crystal, case, functional, remark, result
a-In–Ga–Zn–O with cation ratio In:Ga:Zn = 1:3:6, "O atom (neighbours Ga at 1.80 Å (which has 4 O), Zn at 1.89 Å (4 O), Zn at 1.95 Å (4 O)), melt-quench model no. 8, without defects, 1 eV smearing, energy calibration from the experimental ZnO peak position", r2SCAN with a full core hole, such values missed their lab check; a learned potential made the glass, onset of the O K-edge absorption (where the cross-section reaches 0.25 Mb) 532.32 eV; centroid of the O K-edge absorption (over 528 to 548 eV) 538.92 eV; peak energy of the O K-edge absorption (1st of 5 peaks) 534.9 eV; peak energy of the O K-edge absorption (2nd of 5 peaks) 537.8 eV; peak energy of the O K-edge absorption (3rd of 5 peaks) 541.1 eV; peak energy of the O K-edge absorption (4th of 5 peaks) 543.5 eV
a-In–Ga–Zn–O with cation ratio In:Ga:Zn = 1:4:1, "mean spectrum of 8 random O atoms, melt-quench model no. 5, without defects, 1 eV smearing, energy calibration from the experimental ZnO peak position", r2SCAN with a full core hole, such values missed their lab check; a learned potential made the glass, onset of the O K-edge absorption (where the cross-section reaches 0.25 Mb) 532.37 eV; centroid of the O K-edge absorption (over 528 to 548 eV) 538.60 eV; peak energy of the O K-edge absorption (the only peak) 534.5 eV
a-InZnO (In:Zn = 1:3), "O atom (neighbours Zn at 1.81 Å (which has 3 O), Zn at 1.88 Å (4 O), Zn at 2.06 Å (4 O), Zn at 2.07 Å (4 O); 2.76 Å from the defect) at an O vacancy (charge +2; the missing O was bonded to 1 In and 3 Zn; nearest metals Zn at 2.4 Å, In at 2.4 Å, Zn at 2.5 Å, Zn at 2.7 Å and Zn at 2.9 Å), 1 eV broadening applied, energy calibrant: measured ZnO peak", r2SCAN with half a core hole, such values missed their lab check; a learned potential made the glass, onset of the O K-edge absorption (where the cross-section reaches 0.25 Mb) 531.58 eV; centroid of the O K-edge absorption (over 528 to 548 eV) 538.89 eV; peak energy of the O K-edge absorption (1st of 2 peaks) 536.2 eV; peak energy of the O K-edge absorption (2nd of 2 peaks) 538.1 eV
a-GaZnO (Ga:Zn = 1:5), "O atom (neighbours Zn at 1.88 Å (which has 4 O), Zn at 1.97 Å (4 O), Zn at 2.01 Å (4 O), Zn at 2.06 Å (4 O)), melt-quench model no. 1, without defects, 1 eV smearing, energy calibration from the experimental ZnO peak position", LAK with a full core hole on r2SCAN geometries, such values missed their lab check; a learned potential made the glass, onset of the O K-edge absorption (where the cross-section reaches 0.25 Mb) 531.74 eV; centroid of the O K-edge absorption (over 528 to 548 eV) 538.56 eV; peak energy of the O K-edge absorption (1st of 3 peaks) 536.9 eV; peak energy of the O K-edge absorption (2nd of 3 peaks) 542.8 eV; peak energy of the O K-edge absorption (3rd of 3 peaks) 545.3 eV
a-InGaO (In:Ga = 1:5), "O atom (neighbours Ga at 1.84 Å (which has 4 O), In at 2.10 Å (6 O), In at 2.17 Å (5 O)), melt-quench model no. 5, without defects, 1 eV smearing, energy calibration from the experimental ZnO peak position", r2SCAN with half a core hole, such values missed their lab check; a learned potential made the glass, onset of the O K-edge absorption (where the cross-section reaches 0.25 Mb) 531.68 eV; centroid of the O K-edge absorption (over 528 to 548 eV) 538.87 eV; peak energy of the O K-edge absorption (1st of 4 peaks) 533.3 eV; peak energy of the O K-edge absorption (2nd of 4 peaks) 535.4 eV; peak energy of the O K-edge absorption (3rd of 4 peaks) 539.1 eV; peak energy of the O K-edge absorption (4th of 4 peaks) 543.8 eV
"InGaZnO4 (amorphous, quench rate = 270 K/ps)", "O atom (neighbours Zn at 1.96 Å (which has 4 O), In at 2.10 Å (6 O), Zn at 2.14 Å (4 O), In at 2.20 Å (6 O)), melt-quench model no. 6, without defects, 1 eV smearing, energy calibration from the experimental ZnO peak position", LAK with a full core hole on r2SCAN geometries, such values missed their lab check; a learned potential made the glass, onset of the O K-edge absorption (where the cross-section reaches 0.25 Mb) 531.91 eV; centroid of the O K-edge absorption (over 528 to 548 eV) 538.22 eV; peak energy of the O K-edge absorption (1st of 2 peaks) 534.0 eV; peak energy of the O K-edge absorption (2nd of 2 peaks) 537.7 eV
amorphous In-Ga-Zn oxide (In:Ga:Zn = 2:2:1), "O atom (of a hydroxyl; neighbours Ga at 1.93 Å (which has 4 O), Zn at 2.05 Å (4 O), In at 2.24 Å (6 O); H at 0.980 Å; 0.98 Å from the defect) at interstitial H (charge +1; as a hydroxyl; nearest metals Ga at 2.4 Å, Zn at 2.6 Å, In at 2.7 Å, Ga at 2.8 Å and In at 2.9 Å), 1 eV broadening, energy scale calibrated to ZnO's measured peak", r2SCAN with half a core hole, such values missed their lab check; a learned potential made the glass, onset of the O K-edge absorption (where the cross-section reaches 0.25 Mb) 534.51 eV; centroid of the O K-edge absorption (over 528 to 548 eV) 540.28 eV; peak energy of the O K-edge absorption (the only peak) 539.4 eV
amorphous In-Ga-Zn oxide (In:Ga:Zn = 4:1:1), "O atom (neighbours In at 2.13 Å (which has 6 O), In at 2.14 Å (6 O), In at 2.21 Å (6 O)), defect-free, quenched sample 1, 1 eV broadening, energy scale calibrated to ZnO's measured peak", LAK with a full core hole on r2SCAN geometries, such values missed their lab check; a learned potential made the glass, onset of the O K-edge absorption (where the cross-section reaches 0.25 Mb) 531.19 eV; centroid of the O K-edge absorption (over 528 to 548 eV) 537.76 eV; peak energy of the O K-edge absorption (1st of 2 peaks) 533.1 eV; peak energy of the O K-edge absorption (2nd of 2 peaks) 536.6 eV
amorphous form of In2O3, "O atom (neighbours In at 2.10 Å (which has 4 O), In at 2.17 Å (5 O), In at 2.24 Å (6 O), In at 2.41 Å (5 O); 2.57 Å from the defect) at an O vacancy (charge +2; the missing O was bonded to 3 In; nearest metals In at 2.2 Å, In at 2.4 Å, In at 2.6 Å, In at 3.0 Å and In at 3.4 Å), 1 eV broadening applied, energy calibrant: measured ZnO peak", r2SCAN with half a core hole, such values missed their lab check; a learned potential made the glass, onset of the O K-edge absorption (where the cross-section reaches 0.25 Mb) 531.29 eV; centroid of the O K-edge absorption (over 528 to 548 eV) 537.80 eV; peak energy of the O K-edge absorption (the only peak) 533.9 eV
a-InZnO (In:Zn = 1:5), "O atom (neighbours Zn at 1.92 Å (which has 4 O), Zn at 1.94 Å (4 O), Zn at 1.96 Å (4 O), Zn at 2.02 Å (4 O)), melt-quench model no. 2, without defects, 1 eV smearing, energy calibration from the experimental ZnO peak position", LAK with a full core hole on r2SCAN geometries, such values missed their lab check; a learned potential made the glass, onset of the O K-edge absorption (where the cross-section reaches 0.25 Mb) 532.14 eV; centroid of the O K-edge absorption (over 528 to 548 eV) 538.47 eV; peak energy of the O K-edge absorption (1st of 2 peaks) 534.5 eV; peak energy of the O K-edge absorption (2nd of 2 peaks) 537.0 eV
amorphous In-Ga-Zn oxide (In:Ga:Zn = 3:2:1), "O atom (neighbours Ga at 1.88 Å (which has 4 O), Ga at 2.02 Å (5 O), In at 2.29 Å (5 O), In at 2.39 Å (6 O)), defect-free, quenched sample 4, 1 eV broadening, energy scale calibrated to ZnO's measured peak", r2SCAN with a full core hole, such values missed their lab check; a learned potential made the glass, onset of the O K-edge absorption (where the cross-section reaches 0.25 Mb) 532.11 eV; centroid of the O K-edge absorption (over 528 to 548 eV) 538.52 eV; peak energy of the O K-edge absorption (1st of 4 peaks) 534.0 eV; peak energy of the O K-edge absorption (2nd of 4 peaks) 536.3 eV; peak energy of the O K-edge absorption (3rd of 4 peaks) 539.2 eV; peak energy of the O K-edge absorption (4th of 4 peaks) 542.8 eV
a-In–Ga–Zn–O with cation ratio In:Ga:Zn = 2:3:1, "O atom (neighbours Ga at 1.88 Å (which has 4 O), Ga at 1.93 Å (5 O), Zn at 2.17 Å (5 O), In at 2.29 Å (6 O)), melt-quench model no. 5, without defects, 1 eV smearing, energy calibration from the experimental ZnO peak position", r2SCAN with a full core hole, such values missed their lab check; a learned potential made the glass, onset of the O K-edge absorption (where the cross-section reaches 0.25 Mb) 532.36 eV; centroid of the O K-edge absorption (over 528 to 548 eV) 538.88 eV; peak energy of the O K-edge absorption (1st of 3 peaks) 534.9 eV; peak energy of the O K-edge absorption (2nd of 3 peaks) 538.2 eV; peak energy of the O K-edge absorption (3rd of 3 peaks) 545.2 eV
a-GaZnO (Ga:Zn = 2:1), "O atom (neighbours Ga at 1.87 Å (which has 4 O), Ga at 1.87 Å (4 O), Zn at 1.92 Å (4 O); 3.9 Å from the defect) at an O vacancy (charge 0; the missing O was bonded to 3 Ga; nearest metals Ga at 1.4 Å, Ga at 2.2 Å, Ga at 2.8 Å, Zn at 3.3 Å and Ga at 3.3 Å), 1 eV broadening applied, energy calibrant: measured ZnO peak", r2SCAN with half a core hole, such values missed their lab check; a learned potential made the glass, onset of the O K-edge absorption (where the cross-section reaches 0.25 Mb) 532.62 eV; centroid of the O K-edge absorption (over 528 to 548 eV) 539.28 eV; peak energy of the O K-edge absorption (1st of 5 peaks) 535.3 eV; peak energy of the O K-edge absorption (2nd of 5 peaks) 537.4 eV; peak energy of the O K-edge absorption (3rd of 5 peaks) 540.4 eV; peak energy of the O K-edge absorption (4th of 5 peaks) 542.0 eV
a-InZnO (In:Zn = 1:2), "O atom (neighbours Zn at 2.02 Å (which has 5 O), Zn at 2.06 Å (4 O), In at 2.38 Å (6 O), In at 2.41 Å (6 O), In at 2.42 Å (6 O)), melt-quench model no. 4, without defects, 1 eV smearing, energy calibration from the experimental ZnO peak position", LAK with a full core hole on r2SCAN geometries, such values missed their lab check; a learned potential made the glass, onset of the O K-edge absorption (where the cross-section reaches 0.25 Mb) 531.63 eV; centroid of the O K-edge absorption (over 528 to 548 eV) 537.85 eV; peak energy of the O K-edge absorption (1st of 2 peaks) 533.8 eV; peak energy of the O K-edge absorption (2nd of 2 peaks) 537.8 eV
a-InGaO (In:Ga = 1:2), "O atom (of a hydroxyl; neighbours Ga at 2.00 Å (which has 5 O), In at 2.19 Å (5 O), In at 2.40 Å (6 O); H at 0.986 Å; 0.99 Å from the defect) at interstitial H (charge +1; as a hydroxyl; nearest metals Ga at 2.5 Å, In at 2.6 Å, Ga at 2.6 Å, In at 2.7 Å and In at 2.9 Å), 1 eV broadening applied, energy calibrant: measured ZnO peak", r2SCAN with a full core hole, such values missed their lab check; a learned potential made the glass, onset of the O K-edge absorption (where the cross-section reaches 0.25 Mb) 533.66 eV; centroid of the O K-edge absorption (over 528 to 548 eV) 539.44 eV; peak energy of the O K-edge absorption (1st of 2 peaks) 535.1 eV; peak energy of the O K-edge absorption (2nd of 2 peaks) 537.7 eV
a-InGaO (In:Ga = 2:1), "O atom (neighbours Ga at 1.92 Å (which has 5 O), In at 2.12 Å (6 O), In at 2.17 Å (5 O)), melt-quench model no. 7, without defects, 1 eV smearing, energy calibration from the experimental ZnO peak position", LAK with a full core hole on r2SCAN geometries, such values missed their lab check; a learned potential made the glass, onset of the O K-edge absorption (where the cross-section reaches 0.25 Mb) 531.29 eV; centroid of the O K-edge absorption (over 528 to 548 eV) 538.56 eV; peak energy of the O K-edge absorption (1st of 4 peaks) 533.5 eV; peak energy of the O K-edge absorption (2nd of 4 peaks) 536.6 eV; peak energy of the O K-edge absorption (3rd of 4 peaks) 540.8 eV; peak energy of the O K-edge absorption (4th of 4 peaks) 546.8 eV